Calculated properties

1. (100)-oriented PdMn$_{5}$S$_{8}$ surface [F$\bar{4}$3m, cubic]: RPBE DFT (RPBE) adsorption energy for C* 4.17 eV
2. (01$\bar{1}$2)-oriented Mn$_{3}$C$_{2}$ surface [R$\bar{3}$c, rhombohedral]: RPBE DFT (RPBE) adsorption energy for C* 2.25 eV
3. (010)-oriented In$_{5}$Ir$_{2}$Sr surface [Immm, orthorhombic]: RPBE DFT (RPBE) adsorption energy for C* 2.299 eV, ΔE$_{ads}$(CH$_{3}$) at the RPBE level 0.87 eV, DFT-RPBE adsorption energy of atomic carbon minus that of CH$_{3}$ 1.43 eV
4. (011)-oriented Sn$_{2}$Ta surface [Fddd, orthorhombic]: RPBE DFT (RPBE) adsorption energy for C* 2.85 eV